Simulation summary

Li3NbO4 in Pmn21
functional: LDA
remark: doubtful
electron band mass: 2.55 m_0

LaNbMnGe2 in I-4m2
functional: r²SCAN
remark: doubtful: it includes the strain energy of another functional's geometry
formation enthalpy: -0.58 eV atom⁻¹

AgBSe2 in P1, bromine at the selenium position (site 2 of 4), on 1 of 16 sublattice sites
functional: HSE06
theoretical largest spacing between adjacent energy levels near the Fermi level: 1.077 eV
theoretical energy gap between occupied and unoccupied states: 0.000 eV

La2Rh in R-3m
functional: r²SCAN
formation enthalpy: -0.60 eV atom⁻¹

Hf4ZnInC2(11-20) surface in P-6m2, t_film = 6.5 Å
functional: GGA-PBEsol
vacuum work function: 3.35 eV

AgCd2AlS4(100) surface in I-42m, t_film = 5.7 Å
functional: HSE06
ionization energy: 6.81 eV

YAsTe(001) surface in Pnma, t_film = 6.0 Å
functional: PET-MAD-S 1.6 (machine-learned potential)
γ_surf: 1.10 J/m^2

ordered In0.6Ga0.4As0.6Sb0.4 in F222
functional: GAM
volume per atom: 31.3 Å³/atom

InSnBi in F-43m, magnesium at the indium position, on 1 of 8 sublattice sites
functional: PET-OMat-S (machine-learned potential)
substitution energy: -0.03 eV

CdAl4AsP3S in Pm
functional: GGA-PBEsol
formation enthalpy: -0.56 eV atom⁻¹

WMoCrC3 in P-6, titanium at the chromium position, on 1 of 6 sublattice sites
functional: MS-B86bl
remark: doubtful: it includes the strain energy of another functional's geometry
substitution energy: -0.57 eV

YScCSe(11-20) surface in R3m, t_film = 7.1 Å
functional: HISS
ionization energy: 4.43 eV

Cd2HgZn3Se6 in Cm, neutral mercury on the cadmium site (site 1 of 2), 36 atoms/cell
functional: HSE06
theoretical largest spacing between adjacent energy levels near the Fermi level: 1.344 eV
theoretical energy gap between occupied and unoccupied states: 1.344 eV

NbV4Pt5 in P4/mmm, iron at the platinum position (site 3 of 3), doped with 10% iron
functional: GGA-PBEsol
density of electronic states g(E) within roughly 0.4 eV on either side of the Fermi level: 0.856 states/eV per atom

CaLa2RhS4O2 in P-1
functional: TM
remark: doubtful: it includes the strain energy of another functional's geometry
formation enthalpy: -2.01 eV atom⁻¹

CaPd6Cu6 in C2/m, neutral Pd-on-Cu antisite (site 2 of 2), 26-atom cell
functional: HSE06
remark: doubtful: the average over energy may be far from the value at the Fermi level itself, and can even change the other way
density of electronic states g(E) within roughly 0.4 eV on either side of the Fermi level: 0.228 states/eV per atom

3R-CuInO2, platinum at the indium position, on 1 of 7 sublattice sites
functional: HSE06
theoretical largest spacing between adjacent energy levels near the Fermi level: 1.522 eV
theoretical energy gap between occupied and unoccupied states: 0.000 eV

Ag3BrI2(010) surface in Imm2, t_film = 13.5 Å
functional: MVS
ionization energy: 6.43 eV

Zr4ZnGaC2 in P-6m2, niobium at the zirconium position (site 1 of 2), on 1 of 16 sublattice sites
functional: MS-B86bl
density of electronic states g(E) within roughly 0.4 eV on either side of the Fermi level: 0.535 states/eV per atom

ordered Hf0.5Ti0.5V5 in C2/m
functional: r²SCAN
volume per atom: 14.3 Å³/atom

YZr4Ru5(110) surface in P4/mmm, t_film = 4.6 Å
functional: r²SCAN
vacuum work function: 3.95 eV

ordered GaP0.75Sb0.25 in Cm
functional: LDA
remark: doubtful: it includes the strain energy of another functional's geometry
formation enthalpy: -0.28 eV atom⁻¹

MnIr3 in I4/mmm, neutral iridium on the manganese site, 32-atom supercell, Ir-rich conditions
functional: r²SCAN
E_f: 0.05 eV

ordered Hg0.2Zn0.8Te(100) surface in Imm2, t_film = 4.3 Å
functional: HSE03
theoretical bandgap energy: 2.66 eV